With rev-vdW-DF2, we obtain for IrCl(CO)₃ on the Al/Ir-terminated (110) surface of IrAl at an initial CH₃CH(CH₂)CH₃ coverage of 2.0 nm⁻² (supercell area of 1.02 nm²) (remark: a bond is so stretched that an adsorbate may be little more than its pieces; an adsorbed state may be short-lived; it may split as it lands) a shortest adsorbate-to-substrate Ir–Al bond distance of 2.56 angstrom, a shortest Ir-Ir bond length at the adsorbate/surface interface of 2.81 angstrom, a shortest adsorbate-to-substrate C–Ir bond distance of 2.04 angstrom, a shortest adsorbate-to-substrate Cl–Al bond distance of 2.48 angstrom, a shortest adsorbate-to-substrate Cl–Ir bond distance of 2.51 angstrom and a longest iridium-carbon bond length in the adsorbate of 2.02 angstrom.